- Ni2Al3 [P-3m1], Na migration by the vacancy mechanism, on Ni's site, paired with a vacancy of Ni: optB86b-vdW on r2SCAN geometries (remark: not checked against measurements; the host rearranges differently round the pair and the lone vacancy; in the lowest pair an atom of Al has filled the Ni vacancy and left its own site empty) solute-vacancy binding energy (positive if they attract) 1.05 eV
- palladium silicide [P-62m], Bi diffusion by exchange with a vacancy, replacing palladium, with a palladium-site vacancy as its partner: r2SCAN (remark: not checked against measurements; the host rearranges differently round the pair and the lone vacancy) solute-vacancy binding energy (positive if they attract) 0.53 eV
- Ti2CN [I41/amd], Sb diffusion by exchange with a vacancy, ordered alloy, substitutional on the Ti site, paired with a Ti vacancy: optB86b-vdW on r2SCAN geometries (remark: not checked against measurements) solute-vacancy binding energy (positive if they attract) 0.43 eV
- IrAl [Pm-3m], Ru diffusion by exchange with a vacancy, from substitutional Ru on the Al sublattice plus an Al vacancy, the most stable pair having Ru on an Ir site: PBEsol on r2SCAN geometries (remark: not checked against measurements; the host rearranges differently round the pair and the lone vacancy) solute-vacancy binding energy (positive if they attract) 0.10 eV
- TiSi [Pnma], Ni migration by the vacancy mechanism, on Ti's site, paired with a vacancy of Ti, axes b < c < a: RPBE on r2SCAN geometries (remark: not checked against measurements) solute-vacancy binding energy (positive if they attract) 0.32 eV
- hafnium nitride [Fm-3m], Cd diffusion by exchange with a vacancy, replacing hafnium, with a hafnium-site vacancy as its partner: RPBE on r2SCAN geometries (remark: not checked against measurements) solute-vacancy binding energy (positive if they attract) 0.04 eV
- ZrC [Fm-3m], Nb migration by the vacancy mechanism, on Zr's site, paired with a vacancy of Zr: optB86b-vdW on r2SCAN geometries (remark: not checked against measurements) solute-vacancy binding energy (positive if they attract) 0.22 eV
- Ru2Al3 [I4/mmm], Mn diffusion by exchange with a vacancy, replacing aluminum, with an aluminum-site vacancy as its partner: PBEsol on r2SCAN geometries (remark: not checked against measurements) solute-vacancy binding energy (positive if they attract) -0.04 eV
- rhodium silicide [Pnma], Ag diffusion by exchange with a vacancy, Si-site species + V_Si pair, cell setting with b < a < c: r2SCAN (remark: not checked against measurements) solute-vacancy binding energy (positive if they attract) 0.54 eV
- RhAl [Pm-3m], Ga migration by the vacancy mechanism, on Al's site, paired with a vacancy of Al: PBEsol on r2SCAN geometries (remark: not checked against measurements) solute-vacancy binding energy (positive if they attract) 0.11 eV
- NiAl [Pm-3m], V migration by the vacancy mechanism, on Ni's site, paired with a vacancy of Ni: RPBE on r2SCAN geometries (remark: not checked against measurements) solute-vacancy binding energy (positive if they attract) 0.11 eV
- diniobium nitride [P-31m], Ge diffusion by exchange with a vacancy, replacing niobium, with a niobium-site vacancy as its partner: RPBE on r2SCAN geometries (remark: not checked against measurements) solute-vacancy binding energy (positive if they attract) 0.78 eV